{"formula": "(100) ScMnPt2 surface", "sg": "#139", "case": "film thickness 4.1 Å", "xc": "HSE06", "remark": "doubtful", "work function Φ [eV]": 4.0}